Computed values

r²SCAN gives common salt (No. 225) (tensile loading in the [111] direction, uniaxial stress state) (remark: this method missed its lab check; in r2SCAN an instability sets in before the peak) a theoretical tensile strength, taken at the first true-stress peak of 12.7 GPa and an ideal strength normalized by Young's modulus of 0.338.
RPBE ΔSCF on r²SCAN+rVV10 geometries predicts that a C atom (in C6H18N3Zr; bonded to 3 H and N; one of 6 alike) of the adsorbed product of the step N-H* + Zr(NMe2)4 → N-Zr(NMe2)3* + HNMe2 on fully NH-covered TiN(111), with NH on the N sites that continue the bulk lattice (surface coverage 1.08 nm⁻²) (remark: not checked against measurements; an idealized termination; the product may have lower forms; the hole is probably overscreened in this small cell) has a core-level C 1s binding-energy shift (relative to C bonded to 3 H and N in gaseous Zr(NMe2)4, a mean over 8 such atoms, after adding the adsorbate-free surface's work function) of -2.37 eV.
RPBE//rev-vdW-DF2 predicts that CH3C(C)(O)O adsorbed on Ir(100) (remark: the same calculation in rev-vdW-DF2 missed its lab check) has a ΔE_form with CH4, H2O and H2 gases as the energy reference of 5.13 eV.
HSE predicts that Bi on Zn's site in wurtzite ZnO (P63mc) (charge +2, spin 1/2, about C3v symmetry, nucleus: O with 3 Zn at 2.06 to 2.07 Å and 1 Bi at 2.11 Å, 3.38 Å from the atom with the most spin) has a ¹⁷O isotropic hyperfine coupling constant of -60.9 MHz, an anisotropic part b of the ¹⁷O hyperfine interaction (A∥ = a_iso + 2b) of -28.6 MHz, a ¹⁷O C_Q of -4.02 MHz, a η of 0.00, a net spin within the atom's Voronoi cell of 0.161 electrons and a site-projected net spin of s character (PAW sphere) of 0.008 electrons.
LAK on r²SCAN geometries predicts that an O atom (bonded to 3 In; 2.39 Å from the defect) at an O vacancy holding one H (charge +1; as H on metal; the missing O was bonded to 3 In and 1 Ga; nearest metals Ga at 2.0 Å, In at 2.1 Å, In at 2.2 Å, In at 2.4 Å and In at 3.6 Å) in amorphous In-Ga oxide (In:Ga = 3:1) (remark: such values missed their lab check; a learned potential made the glass) has a ¹⁷O C_Q of 4.04 MHz.
r²SCAN gives a regular Ga atom (as a self-trapping site) near the interface of amorphous SiO2 on amorphous InGaZnO4 (z = 2.0 Å into a-InGaZnO4 (z = 0 at interface 1), bonding neighbors: 4 O) (remark: one site in one model; shallow levels aren't counted) a lowest-formation-energy charge state across the whole amorphous InGaZnO4 band gap of 0.00 e.
RPBE on rescaled r²SCAN geometries predicts that a free-standing 0.21 nm thick (110) film of PtAl2 (Fm-3m) (1 atomic layer, 300 K, current along [1-10]) (remark: not checked against measurements) has a ballistic conductance per unit width at E − E_F = -0.2 eV of 2.45 G₀/nm, a ballistic conductance per unit width at E − E_F = -0.1 eV of 2.91 G₀/nm, a ballistic conductance per unit width at E − E_F = +0.1 eV of 3.62 G₀/nm and a ballistic conductance per unit width at E − E_F = +0.2 eV of 4.01 G₀/nm.
HSE predicts that Mn incorporated on the La sublattice in hexagonal lanthanum sesquioxide (charge 0, spin 2, about C1 symmetry, nucleus: La with 7 O at 2.34 to 2.98 Å, 3.91 Å from the atom with the most spin) has a net spin within the atom's Voronoi cell of 0.003 electrons and a N_d↑ − N_d↓ in the atom's PAW sphere of 0.001 electrons.
r²SCAN predicts that an O atom (bonded to 2 Ga and 1 Zn; 1.95 Å from the defect) at interstitial H (charge -1; as a hydroxyl; nearest metals Zn at 2.5 Å, Ga at 2.6 Å, Ga at 2.6 Å, Zn at 2.7 Å and Zn at 2.9 Å) in amorphous Ga-Zn oxide (Ga:Zn = 1:1) (remark: not checked against measurements; a learned potential made the glass; metals trap two of the electrons; without the cell's charged background, about 0.2 eV higher per unit of positive charge; with the core hole its sign may differ) has a ΔE_B(O 1s, initial state) with respect to the pristine-film O average of -0.08 eV and a defect-induced initial-state shift in the O 1s binding energy of the same atom of 0.17 eV.
RPBE//r²SCAN+rVV10 gives the reaction OH(surface) + HBr(g) → Br(surface) + H2O(g) on OH/H-terminated GaN(10-10) (OH on every top Ga, H on every top N) with 4.1 OH nm⁻² exchanged for Br (0.99 nm² supercell) (remark: not checked against measurements) a mean energy change of the reaction on going from zero to this coverage of -0.39 eV and a mean energy change of the reaction on going from 2.0 nm⁻² to this coverage of -0.27 eV.
harmonic transition-state theory on RPBE//rev-vdW-DF2 predicts that Hf(NH2)Br4(ad) → Hf(HBr)(NH)Br3(ad) on HfN(100) (Hf/N-terminated) has a base-10 logarithm of the forward reaction rate constant in s⁻¹ at 200 °C of -3.1, a base-10 logarithm of the forward reaction rate constant in s⁻¹ at 300 °C of -0.1, a base-10 logarithm of the forward reaction rate constant in s⁻¹ at 400 °C of 2.1 and a log₁₀ of the backward rate constant k_b (s⁻¹) at 300 °C of 12.3.
r²SCAN ΔSCF on r²SCAN+rVV10 geometries predicts that a C atom (bonded to 3 C and Ru) of intact adsorbed Ru(EtCp)2 on clean monoclinic HfO2(001) surface (surface coverage 0.95 nm⁻²) (remark: not checked against measurements; the surface is metastable, as it has a lower form; partly dissociated, with a bond stretched by over 18%; a bond of the surface opens) has a core-level C 1s binding-energy shift (relative to C bonded to 3 C and Ru in gaseous Ru(EtCp)2) of 0.68 eV, an initial-state part of the C 1s shift (relative to C bonded to 3 C and Ru in gaseous Ru(EtCp)2) of 1.61 eV and a final-state (screening) part of the C 1s shift (relative to C bonded to 3 C and Ru in gaseous Ru(EtCp)2) of -0.93 eV.
r²SCAN+rVV10 gives the ligand transfer F* + AlH(CH3)2 → H* + AlF(CH3)2, which hands H to a top Si atom (originally bonded to 3 O and 1 F) on amorphous SiO2 with 4.1 F per nm² (1.45 nm² cell) (remark: one patch of a glass that a learned potential made; the surface is metastable, as it has a lower form) a TS Bader partial charge on the reacting Si atom of 3.31 e, a TS Bader partial charge on the reacting F atom of -0.91 e, a TS Bader partial charge on the reacting Al atom of 2.40 e and a TS Bader partial charge on the reacting H atom of -0.77 e.
HSE06+D3(BJ)//r²SCAN+rVV10 gives a single Cl adatom on bare MgO(100) (remark: not checked against measurements) an adsorption energy referenced to the isolated gas-phase atom (negative if bound) of -1.397 eV.
PBEsol ΔSCF on r²SCAN+rVV10 geometries predicts that a surface N atom (bonded to 2 Si, and to C and Mo of the adsorbate; 0.3 Å below the adsorbate-free surface's top heavy atom) beside reacted Mo(CO)6 (split into C5MoO5 (on N and Si) and CO (on N and Si)) on clean (0001) surface of β-Si3N4 (surface coverage 0.67 nm⁻²) (remark: its lab check passed, but had no case like this; the surface is metastable, as it has a lower form; other products may be lower) has a binding energy E_b of the nitrogen 1s level with respect to the vacuum level of the surface without adsorbates (calibrated to one measured line) of 404.29 eV and a nitrogen 1s core-electron binding energy shift (ΔCEBE) from the same level in the substrate of 1.47 eV.
harmonic transition-state theory on r²SCAN+rVV10//rev-vdW-DF2 gives the Rh(acac)3* → Rh(acac)2* + acac* step on rhodium (111) bearing 5.7 adsorbed CO per nm² (1.57 nm² cell, acac: acetylacetonate) (remark: the same calculation in rev-vdW-DF2 missed its lab check on clean surfaces' barriers; the saddle has no imaginary mode on a rigid slab; any barrier to entering the layer is left out; DFT didn't follow the whole path; the slab's lower magnetic state isn't used; may be too fast, as any rise to the separated fragments isn't counted) a log10 of the unblocked reaction probability per gas-surface encounter at 300 °C (no blocking by the layer) of 0.0.
HSE06 at r²SCAN's lattice predicts that the Si–Ga complex (Si_{Al}–Ga_{Al}) in sapphire (aluminum(III) oxide) (charge +1, C1 symmetry, atom: the defect's Si, with 6 O as neighbours) has an Einstein frequency along the stiffest axis (all other atoms fixed) of 541 cm^-1.
r²SCAN+rVV10 predicts that the etch step *Al + *OH + HF(g) + HF(g) → *Al-F + HF(g) + H2O(g) (HF turning OH into H2O, with a second HF as the proton's relay) on AlN(10-10) surface with one OH on every surface Al atom and one H on every surface N atom (cell area 0.93 nm²) (remark: not checked against measurements; the surface is metastable, as it has a lower form) has an energy change on co-adsorbing the two unreacted molecules (negative means bound) of -1.62 eV, an energy of the separated products relative to the separated reactants of -0.43 eV, a reaction energy E_rxn (separated reactants to separated products, best of the sites sampled) of -0.43 eV, a reaction energy from separated reactants to adsorbed products of -1.49 eV and a combined desorption energy of the two volatile products of 1.06 eV.
r²SCAN molecular dynamics predicts that the recoil ejection of SiF2 from the surface of 2×1 reconstructed Si0.5Ge0.5(100) surface, each dimer atom bearing one H, with F substituted for H at a density of 4.9 per square nanometre (single trajectory, recoil energy 5.502 eV, whole SiF2 group kicked along the outward surface normal, 2 Si–Si bonds to the surface, group's Si atom 3.01 Å below the topmost atom, 1.22 nm² cell, 0 K) has a height gain of the SiF2 after 13.3 fs of 0.52 Å, a height gain of the SiF2 after 28.3 fs of 1.02 Å, a height gain of the SiF2 after 47.8 fs of 1.51 Å, a height gain of the SiF2 after 89.8 fs of 2.01 Å, a height gain of the SiF2 after 269.8 fs of 2.50 Å and a height gain of the SiF2 after 383.8 fs of 3.01 Å.
harmonic transition-state theory on optB88-vdW//rev-vdW-DF2 gives the reaction CH3CH(CH3)CH3* → CH3CH(CH2)CH3* + H* on Al-terminated D023-ZrAl3(110) (remark: the same calculation in rev-vdW-DF2 missed its lab check on barriers) a base-10 logarithm of the forward reaction rate constant in s⁻¹ at 200 °C of -2.1, a base-10 logarithm of the forward reaction rate constant in s⁻¹ at 300 °C of 0.3, a base-10 logarithm of the forward reaction rate constant in s⁻¹ at 400 °C of 2.0, a base-10 logarithm of the per-site reverse rate constant in s⁻¹ at 300 °C and unit coverages of 1.7 and a log₁₀ of the surface reaction probability per collision from the gas phase at 300 °C of -11.2.
rev-vdW-DF2 gives H loss from AlH(CH3)2* to give Al(CH3)2* and H* on the Al-terminated (110) facet of Al3Ti already carrying 17.9 Ti adatoms per nm² (supercell area of 1.4 nm²) (remark: this method missed its lab check on clean surfaces' barriers; the surface itself rearranges; the program warned about an electronic state; no saddle, as the path falls straight to the products; a reactant or product has no intact minimum) an E_max(proposed path) − E(gas-phase reactant) of -3.94 eV.
ωB97M-V/C-PCM//B3LYP-D4 predicts that the aqueous cleavage of the Si-N bond of Si(NH2)2(OH)-NHSiH3 (a cluster model of silicon nitride) by acid hydrolysis with H3O⁺ (6 further explicit waters, etchant at 1 mol/L, associative path) (remark: this method missed its lab check; in ωB97M-V/SMD it lies below a neighboring minimum, so is no barrier from that side) has a ΔG‡ of TS3 (step with 2 H transfers) with respect to the separated reactants at 25 °C of -18.8 kJ mol⁻¹ and a ΔG(isolated reactants → TS4 with 2 H transfers) at 25 °C of -13.0 kJ mol⁻¹.
RPBE//r²SCAN+rVV10 predicts that the reaction HF(g) → HF(surface, split or whole) on Ge(111), with one H on each top Ge atom, after adsorbing 0.8 HF per nm² (1.25 nm² cell) (remark: r2SCAN+rVV10 missed its lab check on metals; a rebuilt layer, which a real surface needn't reach) has a mean energy change of the reaction on going from zero to this coverage of 0.46 eV.
r²SCAN+rVV10 predicts that EtOH adsorbed on 4H-SiC(000-1), with one H on each top C atom (molecular adsorbate, areal density 1.02 nm⁻²) (remark: not checked against measurements) has an adsorbate binding energy E_b (more negative = stronger binding) of -0.28 eV.